Simulation summary

α-Al2O3 in R-3c, Ge on Al's site next to Zn on Al's site, charge -1, spin 1/2, about C3 symmetry
functional: DD-PBE0 on HSE06 geometries
remark: this charge is never the stable one
sum of Al atomic spin populations: 0.02 electrons
sum of Ge atomic spin populations: 0.42 electrons
sum of O atomic spin populations: 0.57 electrons
sum of Zn atomic spin populations: 0.00 electrons

w-aluminium nitride, complex formed by a sulfur dopant on a nitrogen site and a hafnium dopant on an aluminum site, charge q = 0, electron spin 1, symmetry ≈ C_3v
functional: r2SCAN on HSE06 geometries
sum of Al atomic spin populations: 0.49 electrons
sum of Hf atomic spin populations: 0.89 electrons
sum of N atomic spin populations: 0.43 electrons
sum of S atomic spin populations: 0.18 electrons